Simulation summary

## KYbSiS4 [P21, #4]
r²SCAN results
bulk over shear modulus: 1.65
longitudinal sound speed: 3.68 km/s
transverse sound speed: 2.13 km/s
mean sound speed: 2.37 km/s
Debye temperature: 242 K
minimum lattice thermal conductivity: 0.52 W/(m K)

## CrAu14Ge [Amm2]
r²SCAN results
electrons per atom (filled shells, Cr 3d): 5.0
band centre from the Fermi level (filled shells, Cr 3d): -1.66 eV
electrons per atom (filled shells, Au 5d): 9.7
band centre from the Fermi level (filled shells, Au 5d): -4.38 eV
electrons per atom (filled shells, Ge 4s): 1.7
band centre from the Fermi level (filled shells, Ge 4s): -8.32 eV

## ScNiPtGa [P-3m1]
r²SCAN results
interband ε2 (3 eV): 13
interband ε2 (5 eV): 7.1

## HfNbC2 [P4/mmm, #123]
r²SCAN results
remark: metallic, and in good metals electrons carry most of the heat
bulk over shear modulus: 1.34
longitudinal sound speed: 7.33 km/s
transverse sound speed: 4.48 km/s
mean sound speed: 4.95 km/s
Debye temperature: 647 K
minimum lattice thermal conductivity: 1.7 W/(m K)